{"formula": "rock salt thorium mononitride(001)", "case": "12.8 Å thick film", "xc": "DFT (LDA)", "mean density of states in a window of roughly ±0.2 eV centred on EF [states/eV per atom]": 0.429}
{"formula": "orthorhombic platinum silicide(001)", "sg": "#62", "case": "8.9 Å thick film", "xc": "PW91", "remark": "doubtful: it includes the strain energy of another functional's geometry", "surface formation energy [J/m^2]": 1.46}
{"formula": "Ga3Al2As2Sb3", "sg": "#8", "case": "neutral antimony on the aluminum site (next to 4 Sb), 30-atom supercell", "xc": "DFT-r2SCAN", "avg. 1NN radial relaxation around the defect (+ outward, − inward) [Å]": 0.249, "maximum host-atom displacement [Å]": 0.376}
{"formula": "HfVSi4", "sg": "#38", "xc": "DFT-PBE", "cell volume per atom [A^3/atom]": 14.8}